{"compound": "clean Si(001)-(2×1) with one Sn substituted at the closest like top-layer site that is not bonded to the reaction site", "system": "reaction BH3(g) → BH2* + H* (dissociative adsorption) at the two atoms of one dimer (bare Si and bare Si), periodic surface cell, 2.36 nm²", "method": "RPBE//r2SCAN+rVV10", "remark": "not checked against measurements", "adsorption energy before reaction (negative if bound) [eV]": -1.61, "reaction energy (from the separated reactants to the product) [eV]": -1.55}
{"compound": "am-SiO2 with 4.1 F per nm² of surface", "system": "ligand transfer F* + BCl3 → Cl* + BFCl2, which hands Cl to a top Si atom (originally bonded to 3 O and 1 F), 1.45 nm^2 surface supercell", "method": "rev-vdW-DF2//r2SCAN+rVV10", "remark": "not checked against measurements; one patch of a glass that a learned potential made", "adsorption energy before reaction (negative if bound) [eV]": -0.38, "reaction energy (from the separated reactants to the separated products) [eV]": -0.03, "reaction energy (from the separated reactants to the adsorbed products, before desorption) [eV]": -0.18, "desorption energy of the gaseous product [eV]": 0.15}
{"compound": "β-Si3N4(0001) with 6.0 NH2 and 6.0 NH per nm²", "system": "etch step (*N)2(*NH)SiF + HF(g) → (*N)2SiF2···*NH2 (HF adding across the Si-N back bond (to *NH); biaxially strained by -2%), 1.44 nm² cell", "method": "r2SCAN+rVV10", "remark": "not checked against measurements", "adsorption energy before reaction (negative if bound) [eV]": -0.52, "reaction energy (from the separated reactants to the product) [eV]": 0.14}
{"compound": "hydroxylated monoclinic HfO2(-111) with 2.3×10¹⁴ cm⁻² terminal and 2.3×10¹⁴ cm⁻² bridging OH groups", "system": "reaction O-H* + Hf(MeCp)2Me(OMe) → O-Hf(MeCp)Me(OMe)* + MeCpH (first ligand exchange), periodic surface cell, 1.31 nm²", "method": "HSE06-D3(BJ)//r2SCAN+rVV10", "remark": "not checked against measurements", "adsorption energy before reaction (negative if bound) [eV]": -1.85, "reaction energy (from the separated reactants to the separated products) [eV]": -1.90, "reaction energy (from the separated reactants to the separated products, at the best site found) [eV]": -2.40, "reaction energy (from the separated reactants to the adsorbed products, before desorption) [eV]": -2.53, "desorption energy of the gaseous product [eV]": 0.63}